First-principles data

gaseous IrOF4, name: tetrafluorooxoiridium
functional: binary-encounter-Bethe (BEB) theory on G0W0 levels//ωB97X-D3(BJ)
remark: not checked against measurements
total ionization cross section at an incident electron energy of 100 eV: 10.8 Å²
total ionization cross section at an incident electron energy of 200 eV: 9.87 Å²
total ionization cross section at an incident electron energy of 500 eV: 6.53 Å²
total ionization cross section at an incident electron energy of 1000 eV: 4.16 Å²

a-SiO2 with F (reconstructed), one impact of a neutral 5 eV Cl atom, perpendicular impact, aimed 0.56 Å laterally from a F atom 1.4 Å beneath the top and 0.92 Å from a Si atom 2.3 Å beneath the top, 0 K slab, at the instant of greatest force on the projectile
functional: PBEsol on r²SCAN geometries
remark: not checked against measurements; one trajectory, not a mean; a learned potential made the glass
E_pot − E_pot(slab at rest, projectile at ∞): 1.76 eV